Calculated properties

TiCoNiSi₆ (Imm2, #44) was studied in PBE, where its average DOS within approximately ±0.2 eV of the Fermi level equals 0.476 states/eV per atom.

GaAlCO (P3m1, #156) (uniaxially strained by +2.4% along [0001]) was studied in PBEsol, where its average DOS within approximately ±0.2 eV of the Fermi level equals 0.090 states/eV per atom, its E_strained − E_unstrained equals 1.428 meV atom⁻¹ and its uniaxial tensile stress (negative in compression) equals 1.647 GPa.

SnPtCo2O4 (C2/m) was studied in PBE, where its average DOS within approximately ±0.2 eV of the Fermi level equals 0.251 states/eV per atom.

Within PBEsol, TaMoSe₄ (P6̄m2, #187) is found to have an average DOS within approximately ±0.2 eV of the Fermi level of 0.433 states/eV per atom.

PdAuSn₈ (C222, #21) (+1% (001) biaxial strain) was studied in AM05 (remark: doubtful: the k-mesh, or the interpolation on it, may be too coarse), where its average DOS within approximately ±0.2 eV of the Fermi level equals 0.403 states/eV per atom.

Within AM05, Pd3Au3Sn2 (R-3m) (on the lattice of Co3Au3Sn2) is found to have an average DOS within approximately ±0.2 eV of the Fermi level of 0.343 states/eV per atom.

Within rev-vdW-DF2, TiMo₂NiSi₄ (Pm, #6) (uniaxially strained by -1% along [100]) is found to have an average DOS within approximately ±0.2 eV of the Fermi level of 0.494 states/eV per atom.

TiMoN₂ (P6₃/mmc, #194) was studied in r2SCAN, where its average DOS within approximately ±0.2 eV of the Fermi level equals 0.595 states/eV per atom, its isotropic shear modulus μ (Hill approximation) equals 213.6 GPa, its Young's modulus (Voigt–Reuss–Hill average) equals 525.6 GPa, its second-order elastic constant C11 equals 552.7 GPa, its second-order elastic constant C12 equals 195.1 GPa and its second-order elastic constant C13 equals 166.1 GPa.